Calculated properties

Q: What does HISS give for an O vacancy near the interface of amorphous HfO2 on amorphous InGa3Zn2O8 (0.7 Å into the amorphous InGa3Zn2O8 from interface 1) (remark: one site in one model; a metastable level in HSE06; the glass itself may hold the carrier; includes a wider rearrangement of the stack; the same calculation in HSE06 missed its lab check)?
A: The +1/0 CTL referenced to the VBM of amorphous InGa<sub>3</sub>Zn<sub>2</sub>O<sub>8</sub> is 2.91 eV.

Q: What does r2SCAN give for near-interfacial V_O in an amorphous Al<sub>2</sub>O<sub>3</sub>/InGa<sub>3</sub>Zn<sub>2</sub>O<sub>8</sub> bilayer, both layers amorphous (4.9 Å into the amorphous InGa3Zn2O8 from interface 1, at a site bonded to 1 Ga + 1 In + 1 Zn) (remark: one site in one model; one charge is only metastable; the glass itself may hold the carrier; the same calculation in HSE06 missed its lab check)?
A: The +1/0 CTL referenced to the VBM of amorphous InGa<sub>3</sub>Zn<sub>2</sub>O<sub>8</sub> is 1.82 eV.